DFT results

| Crystal | Symmetry | Case | Functional | Remark | Surface energy σ [J/m^2] |
|---|---|---|---|---|---|
| Zn₅O₂(PO₄)₂ (107) | I4̄2d, #122 | - | r²SCAN+rVV10 | may be polar | 1.09 |
| V3Ga2N2 | P-6m2 | (10-11) surface | r²SCAN | - | 1.42 |
| ordered Ga₀.₁₂₅Al₀.₈₇₅N (010) | Cm, #8 | - | r²SCAN | - | 3.30 |
| tin iridium bromide SnIrBr₅ | C2/m, #12 | (021) face | r²SCAN | - | 0.01 |
| Cs₂CuMnSe₂S₂ (110) | Fdd2, #43 | - | r²SCAN | perhaps lowered by a distortion | 0.14 |
| LaNi2Zn3 | Amm2 | (111) surface, no spin | r²SCAN | - | 1.18 |
| CoNiSi2 | Pmn21 | (111) surface | r²SCAN | - | 2.12 |
| hafnium zirconium nitride Hf₂ZrN₄ | Cmcm, #63 | (001) face | r²SCAN | - | 1.57 |
| Rh-Pd-Zn-In compound RhPd₃ZnIn₃ | P4/nmm, #129 | (113) face | r²SCAN | - | 1.08 |
| gold aluminum oxide Au₅Al₆O₁₂ | P6̄2m, #189 | (101̄0) face | r²SCAN | - | 1.35 |
| Nb2BC | Cmcm | (101) surface | r²SCAN+rVV10 | - | 2.61 |
| Re7MnB16 | P-6m2 | (11-20) surface | r²SCAN | - | 3.75 |